Calculated properties

* Ta4GaGeC2(11-20) surface (#187), 7.9 Å thick layer: SevenNet-l3i5 (machine-learned potential) surface energy 2.10 J/m²
* Sc3As2S(010) surface (#71), 10.7 Å thick layer: SevenNet-l3i5 (machine-learned potential) surface energy 0.54 J/m²
* Zr4AuAg(110) surface (#123), 4.6 Å thick layer: PET-MAD-S 1.6 (machine-learned potential) surface energy 1.70 J/m²
* Hf6InN (R-3), (11-20) surface, 12.6 Å film: PET-OMat-S (machine-learned potential) surface energy 1.78 J/m²
* BaSI (C2/m), (010) surface, 12.7 Å film: DFT-PBEsol surface energy 0.28 J/m²
* Ba2NiF6(10-10) surface (#164), 9.9 Å thick layer: DFT-PBEsol surface energy 0.62 J/m²
* Ti2WAl(110) surface (#123), 11.4 Å thick layer: PET-MAD-S 1.6 (machine-learned potential) surface energy 2.35 J/m²
* Ti2Ni2Sn(100) surface (#136), 6.7 Å thick layer: HISS (remark: doubtful: it includes the strain energy of another functional's geometry) surface energy 2.14 J/m²
* cubic Mg2Ge(110) surface, 9.0 Å thick layer: DFT (r2SCAN) surface energy 0.86 J/m²
* Ba2SnTe3 (C2/c), (001) surface, 4.5 Å film: r2SCAN+SOC (remark: doubtful: it includes the strain energy of another functional's geometry) surface energy 0.40 J/m²
* YScZnIn(110) surface (#216), 5.0 Å thick layer: DFT (r2SCAN) surface energy 1.11 J/m²
* WB2(11-20) surface (#166), 9.0 Å thick layer: vdW-DF3-opt2 (remark: doubtful: it includes the strain energy of another functional's geometry) surface energy 3.31 J/m²
* Ca4Pt3(10-11) surface (#166), 8.3 Å thick layer: hybrid DFT (HSE06) (remark: doubtful: it includes the strain energy of another functional's geometry) surface energy 0.83 J/m²
* Cu5Si(10-10) surface (#189), 15.2 Å thick layer: vdW-DF3-opt2 (remark: doubtful: it includes the strain energy of another functional's geometry) surface energy 1.75 J/m²
* TiMo8(100) surface (#139), 9.4 Å thick layer: DFT (r2SCAN) surface energy 3.63 J/m²
* In4GaAs2Sb3(100) surface (#119), 4.4 Å thick layer: DFT-PBEsol surface energy 0.41 J/m²